Simulation summary

| Formula | Symmetry | Theory | Energy of mixing from ScInAl2N4 and ScInGa2N4 in the Imma structure [meV/atom] |
|---|---|---|---|
| ScInAlGaN4 | Imma, no. 74 | PET-MAD-S 1.6 (machine-learned potential) | 4.937 |